Calculated properties

DFT-r2SCAN gives La5Au2 in C2/c, No. 15 a plasma energy in r2SCAN of 1.90 eV, a resistivity at 300 K of a square wire 8 nm wide in r2SCAN of 264.7 μΩ cm, a phonon-limited resistivity at 77 K by Ziman's formula in r2SCAN of 61.24 μΩ cm, a Drude lifetime of the electrons at 300 K in r2SCAN of 5.2 fs, a rise of the phonon-limited resistivity with temperature at 300 K in r2SCAN of 0.338 % per K and a ratio of the highest to the lowest resistivity by direction in r2SCAN of 1.23. strained cells' stresses (r2SCAN) gives GaAl3As4 in P-43m a longitudinal modulus, as AMSET was given it of 136 GPa.